Calculated properties

At the r²SCAN+SOC level, the (001) facet of TaV$_5$W$_6$ intermetallic (space group Immm, No. 71) (19.6 Å thin film) shows a density of states N(E) averaged over approximately E$_F$ ± 0.2 eV of 0.849 states/eV per atom.
At the DFT-PBEsol level, Nb incorporated on the Cu sublattice in TiCu$_2$Al intermetallic (space group Fm$\bar{3}$m, No. 225) (1 of 16 replaced) shows a ΔE$_{sub}$ of 1.30 eV.
According to WC, YAgAl intermetallic (space group P$\bar{6}$2m, No. 189) has a density of states N(E) averaged over approximately E$_F$ ± 0.2 eV of 0.631 states/eV per atom.
According to DFT-r2SCAN, the (11$\bar{2}$0) facet of CaSb (calcium antimonide) (space group R3m, No. 160) (4.8 Å thin film) has a surface energy per unit area of 0.66 J/m².
At the DFT-PBEsol level, the (010) facet of barium nickel fluoride (space group Cmc2$_1$, No. 36) (7.2 Å thin film) shows a largest local spin magnetic moment μ$_{spin}$ of 1.628 μ_B.
According to DFT-r2SCAN, Nb incorporated on the Mo sublattice (site 1 of 4) in Mo$_3$RuN$_4$ (molybdenum ruthenium nitride) (space group P$\bar{6}$m2, No. 187) (5.56% Nb doping) has a unit-cell edge length a of 2.864 Å, a cell length c of 22.55 Å, an average nearest-neighbor distance at the 6-coordinate dopant site of 2.155 Å and a relative change in mean atomic volume of 0.583 %.
At the DFT-r2SCAN level, W2B3 (space group Imm2) shows a formation energy from the elements of -0.30 eV per atom.
According to DFT-r2SCAN, ZnMn$_2$SnO$_6$ (zinc manganese tin oxide) (space group R3, No. 146) has a largest local spin magnetic moment μ$_{spin}$ of 4.075 μ_B.
According to DFT-PBEsol, the (010) facet of ordered Bi$_2$S$_{2.5}$Se$_{0.5}$ (space group C2/m, No. 12) (8.1 Å thin film) has an E$_{vac}$ − E$_{CBM}$ of 4.65 eV.
According to DFT-PBEsol, Pb at a substitutional site in bcc vanadium (1 of 54 replaced) (remark: doubtful) has a ΔE$_{sub}$ of 0.59 eV.
According to OFR2, Ag incorporated on the Ni sublattice in Ti$_3$NiGe$_2$Si$_2$ (space group Pm, No. 6) (1 of 4 replaced) (remark: doubtful: it includes the strain energy of another functional's geometry) has a ΔE$_{sub}$ of 1.42 eV.
At the rMS-RPBEl level, a neutral Os vacancy defect in BaOsO$_3$ (barium osmium oxide) (space group Pm$\bar{3}$m, No. 221) (cell size N$_{atoms}$ = 35) shows a density of states N(E) averaged over approximately E$_F$ ± 0.4 eV of 0.591 states/eV per atom, a spin polarisation near the Fermi level of 4.62 %, a total spin magnetic moment of the cell of 2.628 μ_B and a largest local spin magnetic moment μ$_{spin}$ of 0.282 μ_B.
According to DFT (LDA), neutral H in an interstitial position in MnCl$_2$Br$_2$ (space group P$\bar{1}$, No. 2) (cell size N$_{atoms}$ = 30) has a total spin magnetic moment of the cell of 19 μ_B and a largest local spin magnetic moment μ$_{spin}$ of 3.896 μ_B.
According to DFT (LDA), the (11$\bar{2}$0) facet of Ru$_5$Pt intermetallic (space group P$\bar{6}$m2, No. 187) (4.1 Å thin film) has an E$_{vac}$ − E$_F$ of 4.75 eV.
According to optB88-vdW, the (11$\bar{2}$0) facet of CsYCdBr$_6$ (cesium yttrium cadmium bromide) (space group P312, No. 149) (10.7 Å thin film) has a calculated bandgap energy of 3.04 eV.
At the optB88-vdW level, the (001) facet of RbCuTe$_3$ (rubidium copper telluride) (space group C2/c, No. 15) (15.4 Å thin film) shows a calculated bandgap energy of 0.00 eV.